Simulation summary

The (100) surface of Hg3STe2 (space group Imm2) (4.5 Å film) was studied in LDA, where its surface energy σ equals 0.23 J m⁻².

Within r2SCAN, a sheet of GeAsSe is found to have a computed largest eigenvalue gap in the neighborhood of the Fermi level of 0.852 eV and a computed HOMO-LUMO gap of 0.852 eV.

Within HSE06, a S-for-Se substitution (S_Se) (site 1 of 2) in Sc8As3PSe4 (space group R-3m, rhombohedral) (1 out of 8) is found to have a substitution energy E_sub of -0.23 eV.

Pd4CuAl3 (space group P4/mmm) was studied in r2SCAN (remark: doubtful), where its density of states N(E) averaged over approximately EF ± 0.2 eV equals 0.292 states/eV per atom.

Within r2SCAN, Y2Sc3AlN6 (space group Pm, monoclinic) is found to have a unit-cell edge length a of 5.617 angstrom, a lattice parameter b of 3.230 angstrom and a c of 7.908 angstrom.

Within HSE06, a Cl-for-Br substitution (Cl_Br) (next to 2 K and 2 Sr) in KSrBr3 (space group Cmcm, orthorhombic) (1 out of 18) is found to have a unit-cell edge length a of 4.465 angstrom, a lattice parameter b of 14.65 angstrom, a c of 11.03 angstrom, an average nearest-neighbor distance at the 4-coordinate dopant site of 3.053 angstrom and a volumetric strain based on volume per atom of -0.889 %.

Within HSE06, Fe substituting for Ni in NiWO4 (space group P2/c) (1 in 4) (remark: doubtful: it includes the strain energy of another functional's geometry) is found to have a substitution energy E_sub of -0.11 eV.

Al3PAs2 (space group C2/m, monoclinic) was studied in HSE06, where its density of states N(E) averaged over approximately EF ± 0.4 eV equals 0.269 states/eV per atom.

Within r2SCAN, the (110) surface plane of ScVFe2 (space group P4/mmm, tetragonal) (10.3 Å thick) (remark: doubtful: a missing or small moment may come from starting with too little spin, or none) is found to have a surface energy σ of 2.30 J m⁻².

Within r2SCAN+SOC, the (100) surface plane of Ba3Sr3Mg2 (space group Immm, orthorhombic) (8.9 Å thick) is found to have a density of states N(E) averaged over approximately EF ± 0.2 eV of 1.231 states/eV per atom.

A (110) film of Sc2PtPd (about 9 Å thick, with Li for the outermost Pd) was studied in HSE06, where its density of states N(E) averaged over approximately EF ± 0.2 eV equals 0.662 states/eV per atom.

The (010) surface of YSc2CuAl3Ge2 (space group Amm2) (11.8 Å film) was studied in PBEsol, where its density of states N(E) averaged over approximately EF ± 0.2 eV equals 0.496 states/eV per atom.

Within r2SCAN, a neutral N vacancy defect (Vac_N) (site 4 of 6) in InGa3Al2N6 (space group P3m1, trigonal) (calculated in a cell of 36 atoms) is found to have a computed largest eigenvalue gap in the neighborhood of the Fermi level of 1.530 eV and a computed HOMO-LUMO gap of 0.000 eV.

The (001) surface plane of MgHfSb (space group P4/nmm, tetragonal) (7.3 Å thick) was studied in LDA, where its electron work function equals 3.75 eV.

Within HSE06@PBE, TlF (space group Pbcm, orthorhombic) is found to have a computed minimum direct band gap of 3.801 eV.

Within PBEsol, SnGeC4Si2 (space group I-4, tetragonal) is found to have a compression modulus of 190 GPa.